First-principles data

ωB97M-V//PBE0-D3(BJ) run on gas-phase reaction Mo(NEtMe)4 → Mo(NEtMe)3 + NEtMe (remark: not checked against measurements) finished: bond strength as the dissociation enthalpy at T = 298 K = 275.5 kJ mol⁻¹, reaction Gibbs free energy at 298 K and 1 bar = 206 kJ mol⁻¹, reaction Gibbs free energy at 500 K and 1 bar = 157 kJ mol⁻¹, reaction Gibbs free energy at 700 K and 1 bar = 109 kJ mol⁻¹
r2SCAN run on amorphous indium gallium zinc oxide with an atomic ratio of In:Ga:Zn = 2:1:1, O atom (bonded to 2 In and 1 Zn; 2.65 Å from the defect) at an O vacancy holding one H (charge -1; as H on metal; the missing O was bonded to 2 In and 1 Ga; nearest metals In at 1.9 Å, Ga at 2.1 Å, In at 2.3 Å, Zn at 2.7 Å and Zn at 3.2 Å) (remark: not checked against measurements; a learned potential made the glass; it may ionize in a larger cell; metals trap two of the electrons, and in HSE06 such forms are almost never as stable as charge +1; without the cell's charged background, about 0.2 eV higher per unit of positive charge; with the core hole its sign may differ) finished: initial-state O 1s core-level binding energy shift relative to the O average in the defect-free film = -0.39 eV, O 1s binding energy shift without final-state effects, relative to the same atom in the absence of the defect = -0.23 eV
ωB97X-D3(BJ) run on transition state of the gas-phase oxidative addition Ru(dmbd)(CO)2 + CH3OH → RuH(CH3O)(dmbd)(CO)2, singlet path; dmbd: 2,3-dimethylbutadiene finished: length of the breaking O–H bond = 1.55 Å, breaking-bond O-H MBO = 0.21, length of the forming Ru–O bond = 2.12 Å, Mayer bond order of the forming Ru-O bond = 0.56, length of the forming Ru–H bond = 1.59 Å, Mayer bond order of the forming Ru-H bond = 0.63
ωB97X-D3(BJ) run on gaseous PhPO3H2⁻, doublet, anion of: phenylphosphonic acid (remark: the ion is at best metastable) finished: smallest phosphorus-oxygen bond distance = 1.480 Å, maximum P–O bond length = 1.637 Å, O–H bond length = 0.965 Å, P–C bond length = 1.721 Å, minimum C-C bond length = 1.375 Å, maximum carbon-carbon bond distance = 1.457 Å
RPBE//rev-vdW-DF2 run on SiH₂OCH₃ adsorbed on the Si-terminated NbSi₂(101̄2) surface (remark: the same calculation in rev-vdW-DF2 missed its lab check; the surface itself rearranges) finished: formation energy with CH₄(g), H₂O(g), SiH₄(g) and H₂(g) as reference species = 0.34 eV
transition-state theory on HSE06-D3(BJ)//r2SCAN+rVV10 run on bare Si(100), with buckled dimers (p(2×2)), SiH3Cl adsorbed, 1.18 nm² cell, gas at 10 Pa (remark: not checked against measurements) finished: log10 of the equilibrium site occupancy (fraction of sites) by the intact molecule at 250 °C, neglecting reactions = -5.9
r2SCAN-D4//ωB97X-D3(BJ) run on e + W(CO)₂(NH₃) → NH₃ + W(CO)₂+ + 2e (dissociative ionization, gas phase) (remark: not checked against measurements; a ground state's spin is unsure) finished: thermochemical threshold Eth(0 K) = 8.96 eV
rev-vdW-DF2 run on Al(C₂H₅)Br₂* → AlBr₂* + C₂H₅* on Al-terminated Al₃Ta(110) (remark: this method missed its lab check; the saddle is mainly another motion than the bond's breaking) finished: activation barrier relative to the adsorbed reactant = 0.60 eV, TS energy vs. gas-phase reactant = -1.55 eV
PBEsol (partly with r2SCAN force constants) + T-matrix and Boltzmann transport run on BN (boron nitride) [F4̄3m], chlorine at the nitrogen position, charge +2, no free-carrier scattering, 1e20 defects/cm³ (remark: the same calculation in r2SCAN missed its lab check on dopants that give free carriers; the defect's scattering is probably a little low; from a small supercell, whose images affect the defect strongly) finished: phonon heat conductivity at a temperature of 200 K = 901 W/m·K, phonon heat conductivity at a temperature of 400 K = 350 W/m·K, phonon heat conductivity at a temperature of 600 K = 274 W/m·K
HISS run on N_O in amorphous In-Ga-Zn-O (In:Ga:Zn = 3:2:1), at an O site originally bonded to Ga at 1.84 Å, In at 2.08 Å, In at 2.11 Å, Fermi level at the conduction band minimum, against ½N2 and ½O2 (remark: a learned potential made the glass; not checked against measurements, and a related check on crystals missed; a single hole may be bound too weakly; one site in one model) finished: E_f (q = 0) = 4.71 eV
r2SCAN ΔSCF on r2SCAN+rVV10 geometries run on surface-hydroxylated (0001) α-Al₂O₃ (areal density of bridging OH = 15.3 nm⁻²), N atom (in C4H13N2Si; bonded to 2 C and Si; accepting an H bond from O; one of 2 alike) of the adsorbed product of the step O-H* + SiH(NMe2)3 → O-SiH(NMe2)2* + HNMe2, coverage 0.73 per nm² (remark: its lab check passed, but had no case like this; the product may have lower forms) finished: N 1s XPS peak position on a binding-energy scale zeroed at the adsorbate-free surface's vacuum level and calibrated with one measured line = 403.08 eV
r2SCAN ΔSCF on r2SCAN+rVV10 geometries run on dried a-SiO₂ with strained, exposed Si atoms and 1.4 free OH groups per nm², N atom (bonded to 2 H and C, and to Si of the surface) of intact adsorbed aniline, coverage 0.69 per nm² (remark: not checked against measurements; one small patch, and a learned potential made the glass; the surface is metastable, as it has a lower form) finished: N 1s photoemission binding-energy shift ΔEb from the N site bonded to 2 H and C in an isolated aniline molecule = 2.34 eV, initial-state part of the N 1s shift (relative to N bonded to 2 H and C in gaseous aniline) = 3.15 eV, final-state (screening) part of the N 1s shift (relative to N bonded to 2 H and C in gaseous aniline) = -0.81 eV
r2SCAN on HSE06 geometries run on m-hafnium oxide, defect pair of silicon at the hafnium position and a vacancy on the oxygen sublattice, charge +1, spin 1/2, on the O site with 3 Hf at a mean 2.08 Å, about C1 symmetry, nucleus: Hf with 6 O at 2.02 to 2.24 Å, with the most spin (remark: this charge is never the stable one) finished: integrated spin magnetization in the atom's Voronoi volume = 0.318 electrons
LAK ΔSCF on r2SCAN geometries run on amorphous HfO2 between TiN(001) electrodes with 5.2 more O per nm², N atom (bonded to 1 N at 1.34 Å and 3 Ti at 1.95 to 2.03 Å; 2.7 Å from the defect's centre; in the electrode's outer plane) at interstitial O (2.3 Å into the electrode from the electrode's outer plane) in a stack (remark: atoms' shifts narrowly missed their lab check; one small model of the interface; the stack has a lower, rebuilt form; includes a wider rearrangement of the stack) finished: N 1s chemical shift relative to the same atom in the absence of the defect = 1.01 eV
ωB97X-D3(BJ) run on gaseous SiF(OH)2⁻, singlet, anion of: fluorodihydroxosilicon finished: net atomic charge of silicon in the Hirshfeld scheme = -0.07 e, net atomic charge of fluorine in the Hirshfeld scheme = -0.33 e, minimum Hirshfeld charge of any OH ligand = -0.31 e, highest sum of O and H Hirshfeld charges within one hydroxo ligand = -0.30 e
r2SCAN run on substitutional P on the Al sublattice at the Σ7 (321)/[1̄11] STGB in CsCl-type RuAl, substituting for Al 1.3 Å from the boundary plane, one solute atom per 1.00 nm² (remark: not checked against measurements) finished: E_seg vs. substitutional solute in bulk RuAl (E_seg < 0: segregation favored) = -0.02 eV
vdW-DF2 run on Hf(OMe)4 adsorbed on bare RuO2(110), coverage 0.85 per nm², intact finished: shortest bond length between an Hf atom of the adsorbate and an O atom of the surface = 2.32 Å
transition-state theory on optB88-vdW//r2SCAN+rVV10 run on a-Ta₂O₅ with a surface OH coverage of 4.7 per nm², bis(ethylcyclopentadienyl)ruthenium adsorbed on a full inhibitor layer of butylphosphonic acid (bound by BuPO3H2 + OH* → PC4H10O3* + H2O; 4.7 per nm²), 1.27 nm² cell, gas at 10 Pa (remark: not checked against measurements; one patch of a glass that a learned potential made; the slab has a lower form; with estimated vibrations) finished: log10 of the equilibrium site occupancy (fraction of sites) by the intact molecule at 250 °C, neglecting reactions = -6.1
harmonic transition-state theory on r2SCAN+rVV10//rev-vdW-DF2 run on SiH₃F* → SiH₂F* + H* on the Si-terminated NiSi₂(111) surface (remark: the same calculation in rev-vdW-DF2 missed its lab check on barriers) finished: decadic logarithm of the forward rate coefficient in s⁻¹ at 200 °C = 5.1, decadic logarithm of the forward rate coefficient in s⁻¹ at 300 °C = 6.3, decadic logarithm of the forward rate coefficient in s⁻¹ at 400 °C = 7.1, log10 of the site-normalized backward rate constant in s⁻¹ at unit coverages, 300 °C = -0.8, log10 of the reactive sticking probability at 300 °C = -6.6
r2SCAN+rVV10 run on initially bare wurtzite ZnO(101̄0) in which 6.0 O per nm² have been substituted by S, 1.34 nm² cell finished: initial-state mean Bader charge of the surface zinc atoms that go on to bond 1 added S = 1.28 e, q_Zn from Bader analysis, averaged over surface Zn with 1 bonded added S, after modification = 1.18 e, initial mean bond distance to back-bonded O neighbours, intact bonds, for surface Zn that takes up 1 added S = 1.957 Å, mean Zn–O back-bond length after modification, intact back bonds of surface Zn bonded to 1 added S = 1.964 Å
r2SCAN+rVV10 run on substrate-free Hf₀.₅Zr₀.₅O₂ film 12 cation layers thick, cut parallel to the (010) plane of the monoclinic P21/c crystal, Hf and Zr in alternate planes, bare (remark: not checked against measurements) finished: avg. bond length (cation layer no. 1 from the higher-vacuum-level surface) = 2.082 Å, avg. bond length (cation layer no. 2 from the higher-vacuum-level surface) = 2.136 Å, avg. bond length (cation layer no. 3 from the higher-vacuum-level surface) = 2.131 Å, avg. bond length (cation layer no. 4 from the higher-vacuum-level surface) = 2.133 Å, avg. bond length (cation layer no. 5 from the higher-vacuum-level surface) = 2.133 Å, avg. bond length (cation layer no. 6 from the higher-vacuum-level surface) = 2.134 Å
ωB97M(2)//PBE0-D3(BJ) run on the gas-phase reaction MoCp(allyl)(CO)2 + NH3 → Mo(allyl)(NH2)(CO)2 + CpH (remark: not checked against measurements; the barrier from the reactants' complex may be much higher) finished: apparent enthalpy barrier of the single step at 298 K, relative to infinitely separated reactants = 232.4 kJ mol⁻¹
r2SCAN on r2SCAN+rVV10 geometries run on Y₂Si₂O₇ glass, reaction Si-O + H2O → Si-OH + H-O of one molecule with one Si-O bond, lowest found in a search over such bonds (remark: the same calculation in r2SCAN+rVV10 missed its lab check on reaction energies; a learned potential made the glass; the search is unsure in glasses with a metal) finished: reaction energy ΔE referenced to the isolated molecule and the bare glass, negative if favorable = -0.81 eV
transition-state theory on r2SCAN+rVV10 run on bare copper(111), tetrakis(ethylmethylamido)hafnium adsorbed on a full inhibitor layer of 3-hexyne (bound by hexyne → C6H9* + ½ H2; 2.7 per nm²), 1.48 nm² cell (remark: not checked against measurements; with estimated vibrations) finished: decadic logarithm of the molecular desorption rate constant in s⁻¹ at 150 °C = 12.1
r2SCAN-D4/SMD//B3LYP-D4 run on aqueous cleavage of the Si-Si bond of SiF-Si across the dimer of a nine-atom cage cut from Si(100) and capped with H (a cluster model of silicon) by water, 3 further explicit waters, in pure water, direct path with no adduct (remark: this method missed its lab check) finished: ΔG(separated reactants → reactant complex) at 25 °C = 21.5 kJ mol⁻¹, ΔG(TS1) vs. separated reactants (Si-O forms, Si-Si breaks, H transfer, 25 °C) = 80.5 kJ mol⁻¹, Gibbs free energy change from the separated reactants to the bond-cleaved intermediate bearing a new group on the central atom at 25 °C = 47.4 kJ mol⁻¹, ΔG(separated reactants → TS2) at 25 °C with 2 H transfers in TS2 = 43.9 kJ mol⁻¹, relative Gibbs energy of the post-reaction complex (25 °C, separated reactants as zero) = -76.1 kJ mol⁻¹
HSE06 run on CaPd₂Si₂ [I4/mmm], r2SCAN structure finished: Sharvin conductance per unit area through the (001) plane = 0.629 ×10¹⁵ S/m², Sharvin conductance per unit area through the (100) plane = 0.673 ×10¹⁵ S/m², Sharvin conductance per unit area through the (110) plane = 0.654 ×10¹⁵ S/m², Sharvin conductance per unit area through the (101) plane = 0.678 ×10¹⁵ S/m², Sharvin conductance per unit area through the (111) plane = 0.668 ×10¹⁵ S/m²
LDA run on AlN with dual cation substitution by Zn (4.17%) and V (2.08%) in the layered-hexagonal (h-BN-type) phase, layers held planar, stress-free, one quasi-random Al45Zn2VN48 cell (remark: not checked against measurements) finished: a lattice parameter = 3.279 Å, lattice constant c = 4.133 Å
r2SCAN-D4//ωB97X-D3(BJ) run on gas-phase dissociative ionization e⁻ + CF3OCF=CF2 → CF2CFO + CF3⁺ + 2 e⁻, parent molecule: perfluoro(methyl vinyl ether) finished: thermochemical threshold Eth(0 K) = 11.07 eV
r2SCAN run on InGaZnO₄ quenched into the amorphous state at 270 K ps⁻¹, O atom (bonded to 2 In and 1 Zn; 2.76 Å from the defect) at an O vacancy (charge +2; the missing O was bonded to 2 In and 1 Ga; nearest metals In at 2.6 Å, In at 2.6 Å, Zn at 2.8 Å, In at 2.9 Å and Ga at 3.1 Å) (remark: not checked against measurements; a learned potential made the glass; without the cell's charged background, about 0.2 eV higher per unit of positive charge; with the core hole its sign may differ) finished: initial-state O 1s core-level binding energy shift relative to the O average in the defect-free film = 0.46 eV, O 1s binding energy shift without final-state effects, relative to the same atom in the absence of the defect = 0.48 eV
r2SCAN+rVV10 run on wurtzite GaN co-doped with Be (16.7% of cation sites) and Zr (16.7% of cation sites), stress-free, one quasi-random Ga32Be8Zr8N48 cell finished: volume per cation = 22.63 Å3, lattice parameter ratio c/a = 1.584, u_avg (wurtzite internal parameter) = 0.3843
LAK ΔSCF on r2SCAN geometries run on amorphous In-Ga mixed oxide with a molar In-to-Ga ratio of 3:1, O atom (neighbours Ga at 1.86 Å (which has 4 O), In at 2.11 Å (5 O), In at 2.12 Å (6 O); 3.4 Å from the defect) at an O vacancy holding one H (charge -1; as H on metal; the missing O was bonded to 3 In and 1 Ga; nearest metals Ga at 1.6 Å, In at 2.3 Å, In at 2.6 Å, In at 3.0 Å and In at 3.6 Å) (remark: not checked against measurements; a learned potential made the glass; it may ionize in a larger cell; metals trap two of the electrons, and in HSE06 such forms are almost never as stable as charge +1; without the cell's charged background, about 0.2 eV higher per unit of positive charge) finished: XPS chemical shift ΔEb of the O 1s level relative to its mean in the defect-free film = 0.11 eV
r2SCAN run on Pt (platinum) [Fm3̄m], (111) slab, 15.9 Å slab, relaxed in the 1×1 cell, cut between atomic planes 2.27 Å apart, for the outermost Pt atom (remark: a lower, probably false magnetic state was set aside) finished: outward displacement from the ideal bulk position = 0.01 Å, magnitude of the lateral shift from the unrelaxed bulk position = 0.00 Å, Bader effective charge Q = -0.05 e, minimum Pt-Pt distance = 2.786 Å